crystal & symmetry & case & functional & remark & substitution energy [eV] \\
\hline
B2PSb & #160 & Si dopant on a P site (SiP) (site 2 of 2), site fraction 1/18 & DFT (r2SCAN) & doubtful & 0.44 \\
KLi2AcBi2 & P-3m1 & Zn substituting for Li, 1 in 8 & DFT (PBEsol) & - & 0.96 \\
SrNbNO2 & #46 & As dopant on a N site (AsN), site fraction 1/6 & r²SCAN+D3(BJ) & - & 3.61 \\
orthorhombic lanthanum yttrium oxide & - & Pb dopant on an Y site (PbY), site fraction 1/8 & DFT (r2SCAN) & - & 7.76 \\
Sr2ScSbO6 & C2/m & Bi substituting for Sb, 1 in 4 & r²SCAN+D3(BJ) & - & 3.10 \\
GdAgSi & #189 & Hf dopant on a Gd site (HfGd), site fraction 1/9 & hybrid DFT (HSE06) & - & 0.87 \\
Ga2AlN3 & #157 & In dopant on a Ga site (InGa) (site 1 of 2), site fraction 1/12 & SCAN+rVV10 & doubtful: it includes the strain energy of another functional's geometry & 1.63 \\
magnesium telluride & #166 & As dopant on a Te site (AsTe), site fraction 1/14 & rVV10 & - & 1.64 \\
Ir3InB & #166 & Hg dopant on an In site (HgIn), site fraction 1/7 & DFT (r2SCAN) & - & 1.48 \\
strontium digermanide & #166 & As dopant on a Ge site (AsGe) (site 1 of 2), site fraction 1/16 & hybrid DFT (HSE06) & doubtful: it includes the strain energy of another functional's geometry & -0.10 \\
Pd9Sn2Bi & #123 & Al dopant on a Sn site (AlSn), site fraction 1/4 & DFT (PBEsol) & - & -0.52 \\
Zn6SeTe5 & Pmm2 & Al substituting for Zn (site 1 of 4), 1 in 12 & vdW-DF-cx & doubtful: it includes the strain energy of another functional's geometry & 0.79 \\
fcc zirconium & - & W at a substitutional site (WZr), site fraction 1/27 & hybrid DFT (HSE06) & - & 1.40 \\
MnFeSn4 & I422 & Cr substituting for Mn, 1 in 4 & PET-OMat-S (machine-learned potential) & - & 0.49 \\
TiTa2B4 & #71 & Nb dopant on a Ta site (NbTa), site fraction 1/10 & DFT (r2SCAN) & - & 0.06 \\
Fe3Al2Si3 & #2 & Hf dopant on a Fe site (HfFe) (12-fold site), site fraction 1/12 & DFT (r2SCAN) & - & 3.42 \\